When a neutral vacancy on the zirconium sublattice in L12 Al3Zr (space group Pm-3m) (Al-rich case, periodic cell with 32 atoms) is calculated with N12, the defect formation energy is 0.1 eV. We ran LDA+SOC on tin-site zinc in SnRu2U2 (space group P4/mbm) (1-in-6 replacement) and found that its density of states within about 0.4 eV of the Fermi level is 1.864 states/eV per atom. When ordered CsUHf0.5Ti0.5Te5 (space group P2/m) is calculated with HSE06 hybrid DFT (remark: doubtful: it includes the strain energy of another functional's geometry), the energy of mixing from CsUTiTe5 and CsUHfTe5 in the Pmma structure is -1.672 meV/atom. When ordered Hg0.5Zn0.5Se0.5Te0.5 (space group Pmn2_1) is calculated with DFT-LDA, the bulk modulus is 55 GPa. When a neutral vacancy on the palladium sublattice (next to 12 Pd) in AgPd4 (space group R-3m) (Pd-rich case, periodic cell with 35 atoms) is calculated with MS0 (remark: doubtful: it includes the strain energy of another functional's geometry), the defect formation energy is 1.3 eV. We ran SOGGA on Au substituting for Nb (5-fold site) in gamma-Nb4N3 (space group I4/mmm) (1 in 20) and found that its density of states within about 0.4 eV of the Fermi level is 0.428 states/eV per atom. When a neutral vacancy on the niobium sublattice (next to 4 C) in NbAlCN (space group P3m1) (supercell of 36 atoms) is calculated with r2SCAN+SOC, the density of states within about 0.4 eV of the Fermi level is 0.316 states/eV per atom. When the (100) surface plane of PtNa2S2 (space group Immm) (10.6 Å thick) is calculated with HSE06 hybrid DFT (remark: doubtful: it includes the strain energy of another functional's geometry), the surface energy is 1.4 J/m2. We ran HSE06 hybrid DFT on silicon-site cadmium in stannite-type ZnCu2SiTe4 (1-in-4 replacement) and found that its calculated widest gap near the Fermi level is 0.595 eV and its calculated gap between filled and empty levels is 0.000 eV. In experiments on undoped ZnCu2SiTe4 (stannite, I-42m), the band gap is 1.47 eV (300 K, direct). We ran MVS on PtWNb6 (space group I4/mmm) and found that its density of states within about 0.4 eV of the Fermi level is 0.739 states/eV per atom. We ran HSE06 hybrid DFT on NiTiSrAs2 (space group I-4m2) and found that its bulk modulus is 71 GPa. When SnGe3RuP4 (space group P1) is calculated with r2SCAN meta-GGA, the volume is 19 Å³/atom. When oxygen-site phosphorus (site 6 of 8) in ordered AlTa0.5Nb0.5O4 (space group Cm) (4.17% P-doped) is calculated with r2SCAN meta-GGA, the lattice constant a is 12.15 Å, the lattice constant b is 3.766 Å, the lattice constant c is 6.582 Å, the mean distance from the doped site to its 2 nearest neighbours is 2.341 Å and the change in volume per atom is 1.936 %. When the (100) surface plane of TlHgCl (space group P4/nmm) (10.9 Å thick) is calculated with HSE06 hybrid DFT (remark: doubtful: it includes the strain energy of another functional's geometry), the surface energy is 0.1 J/m2. We ran HSE06 hybrid DFT on Sb substituting for Si in BaAg2SiSTe3 (space group Cm) (1 in 4) and found that its calculated widest gap near the Fermi level is 0.580 eV and its calculated gap between filled and empty levels is 0.000 eV. When a neutral magnesium-on-nickel antisite defect in NiMg11Sr (space group C2/m) (supercell of 52 atoms) is calculated with HSE12, the density of states within about 0.4 eV of the Fermi level is 0.416 states/eV per atom. When a (10-10)-oriented slab of Cu2ScMg (approximately 11 Å thick, indexed in the ordered unit cell, with Au on the outermost Cu sites) is calculated with HSE06 hybrid DFT, the density of states within about 0.2 eV of the Fermi level is 0.514 states/eV per atom. We ran DFT-LDA on Ca substituting for Ba (10-fold site) in Ba3Sn5 (space group Cmcm) (1 in 12) (remark: doubtful: it includes the strain energy of another functional's geometry) and found that its substitution energy is 0.6 eV. We ran PBEsol+D3 on the (110) surface plane of LiSb3O4Cl2 (space group Amm2) (3.7 Å thick) (remark: doubtful: it includes the strain energy of another functional's geometry) and found that its surface energy is 0.7 J/m2. When a neutral Ni vacancy in Ti2NiAl (space group P4/mmm) (32-atom cell) is calculated with r2SCAN meta-GGA, the mean outward shift of the defect site's first shell of neighbours is 0.006 Å and the largest shift of a host atom is 0.091 Å. We ran DFT (PBEsol) on the (110) surface plane of Ga5VTi4 (space group P4/mmm) (7.7 Å thick) and found that its work function is 4.1 eV. We ran DFT (PBEsol) on a (110)-oriented slab of Cu2MnRb2Te4 (approximately 8 Å thick, indexed in the ordered unit cell, with S on the outermost Te sites) and found that its mean distance to the nearest neighbour is 2.593 Å, its height between the outermost atoms is 7.067 Å and its distance from a replaced site to the nearest atom of the rest of the film is 2.123 Å. We ran r2SCAN meta-GGA on the (11-20) surface of Ti4BiN2S (space group P-6m2) (4.8 Å film) and found that its surface energy is 1.4 J/m2. When silicon-site germanium in Sc2SiS (space group Cmcm) (1-in-8 replacement) is calculated with HSE06 hybrid DFT (remark: doubtful: it includes the strain energy of another functional's geometry), the substitution energy is 0.1 eV.